DFT results

Crystal, System, Theory, Remark, ¹⁷O QCC (C_Q) [MHz]
InGaZnO4 with an amorphous structure, "O atom (bonded to 1 In, 1 Ga and 2 Zn; to 1 In and 2 Zn without the defect; 3.06 Å from the defect) at interstitial H (charge -1; as H on metal; nearest metals Zn at 1.7 Å, In at 1.8 Å, Zn at 2.8 Å, In at 2.8 Å and Ga at 2.9 Å)", LAK on r2SCAN geometries, "such values missed their lab check; a learned potential made the glass; usually not the lowest form at this charge; the sign means little, as η is near 1", -2.38